When amorphous Fe68Si16Zr16 is calculated with r²SCAN (remark: a learned potential made the glass), the density is 6.967 g/cm³, the mean coordination is 12.3, the mean bond length is 2.680 Å and the formation energy is -0.113 eV/atom. We ran r2SCAN+rVV10 on non-crystalline Si37.1Zr2.8O21.1N39.1 (remark: a learned potential made the glass) and found that its density is 3.122 g/cm³, its Young's modulus is 190 GPa, its mean coordination of the cations is 4.13, its mean bond length is 1.756 Å and its formation energy is -1.69 eV/atom. We ran r2SCAN with HSE06's shift on non-crystalline germanium-antimony-tellurium-selenium (36 at.% Ge, 16 at.% Sb, 31 at.% Te and 17 at.% Se) (remark: a learned potential made the glass; this method failed a lab check: Tauc gap, between like materials) and found that its computed Tauc gap is 0.499 eV. When non-crystalline IGTO (Sn:In:Ga = 80:13:7) is calculated with r2SCAN+rVV10 (remark: a learned potential made the glass), the density is 6.539 g/cm³, the Young's modulus is 119 GPa, the mean coordination of the cations is 5.79, the mean bond length is 2.072 Å and the formation energy is -1.75 eV/atom. We ran r²SCAN on non-crystalline Sn/Al-doped In2O3 (8 cation % Sn and 7 cation % Al) (remark: a learned potential made the glass) and found that its static dielectric constant is 15.5. When amorphous Y60Si40 oxide is calculated with r2SCAN+rVV10 (remark: a learned potential made the glass), the density is 4.246 g/cm³, the Young's modulus is 99.8 GPa, the mean coordination of the cations is 5.53, the mean bond length is 2.118 Å and the formation energy is -3.53 eV/atom. When non-crystalline Hf-La-Ti-O (cation ratio Hf:La:Ti = 65:19:16) is calculated with r2SCAN with HSE06's shift (remark: a learned potential made the glass), the computed Tauc gap is 4.57 eV and the refractive index at 633 nm is 2.109. We ran r2SCAN+rVV10 on non-crystalline gallium-arsenic-tellurium (24 at.% Ga, 26 at.% As and 50 at.% Te) (remark: a learned potential made the glass) and found that its density is 5.247 g/cm³, its Young's modulus is 26.5 GPa, its mean coordination is 2.99, its mean bond length is 2.619 Å and its formation energy is -0.117 eV/atom. We ran r²SCAN on non-crystalline Hf-Si-Al-O (cation ratio Hf:Si:Al = 50:39:11) (remark: a learned potential made the glass) and found that its static dielectric constant is 10.1. When non-crystalline germanium-arsenic-tellurium (25 at.% Ge, 38 at.% As and 37 at.% Te) is calculated with r2SCAN+rVV10 (remark: a learned potential made the glass), the density is 5.201 g/cm³, the Young's modulus is 27.5 GPa, the mean coordination is 2.89, the mean bond length is 2.583 Å and the formation energy is 0.0867 eV/atom. We ran r²SCAN on non-crystalline silicon-carbon-oxygen-hydrogen (57 at.% Si, 25 at.% C, 9 at.% O and 9 at.% H, density 2.462 g/cm³) (remark: a learned potential made the glass) and found that its static dielectric constant is 13.5. When non-crystalline Si22.6Al10.6B4.5O51.1N11.2 is calculated with r2SCAN with HSE06's shift (remark: a learned potential made the glass), the computed Tauc gap is 5.92 eV and the refractive index at 633 nm is 1.635.